- Al3Ir [P63/mmc], Al(i): RPBE + defect scattering theory (remark: not checked against measurements; the lattice has imaginary phonons in one or more functionals; may not be converged with the cell's size; a host atom left its site as it relaxed; may depend on the cell's size; spin-orbit coupling would change it; another form has nearly the same energy) direction-averaged residual resistivity per atomic percent in the dilute limit 57.5 μΩ cm per at.%
- neutral Zn atom interacting with a neutral Hf atom in vacuum, lowest-energy state found, zero impact parameter, as a function of c.m. collision energy: scalar-relativistic MP2 (remark: not checked against measurements; lacks spin-orbit coupling, which matters here) turning-point distance for a collision energy of 30 eV 1.368 angstrom, turning-point distance for a collision energy of 100 eV 1.094 angstrom